Computed values

formula; case; functional; remark; Lu segregation energy from the middle of the slab, negative values favourable [eV per Lu]
a free-standing (0001) film of 6 cation layers cut from hexagonal (P-3m1) La2O3; indexed on a 3.9 × 3.9 × 6.1 Å cell, 2×2 cell, bare, doped with 1 Lu for La per 53 Å² cell, dopants in the outermost cation layer; one-shot HSE06 on r2SCAN+rVV10 orbitals and geometries; the same calculation in r2SCAN+rVV10 missed its lab check; 0.360
a free-standing (001) film of 6 cation layers cut from polar orthorhombic (Pca21) HfO2; polar axis c, 1×2 cell, with 2 × (OH⁻ added on the positive face and H⁺ added on the negative face), doped with 2 Lu for Hf and 1 O vacancy per 52 Å² cell, dopants in the outermost cation layer at the polarization's negative face; r2SCAN+rVV10; "this method missed its lab check; includes a rearrangement of a face with the dopants in the middle"; -0.206
a free-standing (100) film of 6 cation layers cut from polar orthorhombic (Pca21) ZrO2; polar axis c, 1×2 cell, bare, doped with 2 Lu for Zr and 1 O vacancy per 51 Å² cell, dopants in the outermost cation layer; r2SCAN on r2SCAN+rVV10 geometries; "the same calculation in r2SCAN+rVV10 missed its lab check; the doped film is only metastable; the doped film is only metastable with the dopants in the middle; includes a rearrangement of a face with the dopants in the middle"; -0.236